Compound	System	Theory	Remark	Result
Al(CH3CH(CH2)CH3)2 adsorbed on Al/Ru-terminated RuAl(110)	-	r2SCAN+rVV10//rev-vdW-DF2	the same calculation in rev-vdW-DF2 missed its lab check; the slab's lower magnetic state isn't used	E_form (ref. Al(s), CH4(g), H2(g)) 3.34 eV
CCCHCO* on Ir(100)	-	optB88-vdW//rev-vdW-DF2	the same calculation in rev-vdW-DF2 missed its lab check	formation energy referenced to gas-phase CH4, H2O and H2 4.65 eV
V_O near the interface of m-ZrO2 (001) over amorphous SiO2	1.8 Å into the monoclinic ZrO2 from interface 2, at a site bonded to 3 Zr, Fermi level at the VBM of monoclinic ZrO2, against O2 molecules	r2SCAN	one site in one model; not converged with the cell's size; not checked against measurements	ΔH_f (q = +2) -0.28 eV
H* on Br-precovered, Al/Sc-terminated Al3Sc(111) (8.6 Br/nm²)	1.16 nm² surface supercell	r2SCAN+rVV10//rev-vdW-DF2	the same calculation in rev-vdW-DF2 missed its lab check on clean surfaces	ΔE_form, H2(g) reference -0.35 eV; coverage-induced change in adsorption energy from the clean surface (positive if weaker) 0.15 eV
Hf(MeCp)(CH3) adsorbed on Hf/N-terminated HfN(100)	-	rev-vdW-DF2	this method missed its lab check	E_form (ref. Hf(s), CH4(g), H2(g)) 4.83 eV
an O vacancy near the interface of HfO2/SiO2 on Si(001) (model 2)	1.0 Å into the amorphous SiO2 from interface 3, the second interface of SiO2 with HfO2, at a site bonded to 2 Si, Fermi level at the VBM of Si, against O2 molecules	r2SCAN	one site in one model; not checked against measurements	ΔH_f (q = +1) 6.69 eV; ΔH_f (q = 0) 5.82 eV
SiH2CH3 on NiSi(111) with mixed Ni/Si termination and a Me-amd precoverage of 1.9 per nm²	1.54 nm² cell, Me-amd: N,N'-dimethylacetamidinate	optB88-vdW//rev-vdW-DF2	the same calculation in rev-vdW-DF2 missed its lab check on clean surfaces; the layer rearranges into a higher form than its reference, and a lower one may exist; the search may have missed a lower arrangement of the layer	formation energy referenced to gas-phase CH4, SiH4 and H2 -0.62 eV
H(ads) on Ru(10-15) precovered with C5H5 at 1.8 groups/nm²	1.69 nm² surface supercell	RPBE//rev-vdW-DF2	the same calculation in rev-vdW-DF2 missed its lab check on clean surfaces	ΔE_form, H2(g) reference -0.51 eV
interstitial Cl in amorphous In-Ga-Zn-O with an In:Ga:Zn atomic ratio of 2:1:1	at a site where it rests at charge -1 as a chloride ion, with Cl bonded to Ga at 2.49 Å, In at 2.68 Å, In at 2.74 Å, In at 2.93 Å, Fermi level at the conduction band minimum, against ½Cl2	DD-PBE0	a learned potential made the glass; not checked against measurements; one site in one model; includes a lasting rearrangement of the glass	charged-state formation energy (q = -1) -0.70 eV
SiFI adsorbed on Si/Ti-terminated Ti5Si3(0001)	-	rev-vdW-DF2	this method missed its lab check; the program warned about an electronic state	E_f (vs. HF(g), SiH4(g), HI(g), H2(g)) -3.88 eV
V_Ga near the interface of pseudomorphic In0.5Ga0.5As on InP(001)	5.2 Å into the In0.5Ga0.5As from interface 1, at a site bonded to 4 As, Fermi level at the VBM of In0.5Ga0.5As, against α-Ga	HISS	one site in one model; a hybrid's energy for a metal is a doubtful reference; not checked against measurements	ΔH_f (q = -2) 5.17 eV; ΔH_f (q = -3) 5.87 eV
AlH(N(CH3)3) adsorption on Al-terminated Ni2Al3(10-11)	-	optB88-vdW//rev-vdW-DF2	the same calculation in rev-vdW-DF2 missed its lab check	energy of formation from Al(s), CH4(g), NH3(g) and H2(g) 1.23 eV
Si(CH3)2(OC(CH3)(CHC(CH3)(O))) adsorbate on the (111) surface of copper	-	RPBE//rev-vdW-DF2	the same calculation in rev-vdW-DF2 missed its lab check	E_f (vs. CH4(g), H2O(g), SiH4(g), H2(g)) 7.43 eV
In interstitial near the amorphous HfO2/amorphous InGaZn4O7 interface	6.0 Å into the amorphous HfO2 from interface 1, bonded to 6 O at charge +3, bonded to 1 Hf + 3 O at charge +1, Fermi level at the VBM of amorphous InGaZn4O7, against tetragonal In	HSE06	one site in one model; a hybrid's energy for a metal is a doubtful reference; not checked against measurements	ΔH_f (q = +3) -7.68 eV; ΔH_f (q = +1) -0.34 eV
Al(CH3)2 adsorbed on Al-terminated NiAl(100)	-	optB88-vdW//rev-vdW-DF2	the same calculation in rev-vdW-DF2 missed its lab check	E_form (ref. Al(s), CH4(g), H2(g)) -0.11 eV
interstitial H near the SiO2/Si(001) interface	1.2 Å into the Si from interface 1, bonded to 2 Si at charge +1 and to 1 Si at charge -1, E_F at the Si VBM, vs. H2 molecules	HSE06	one site in one model; not checked against measurements	ΔH_f (q = +1) 0.47 eV; ΔH_f (q = 0) 1.25 eV; ΔH_f (q = -1) 1.90 eV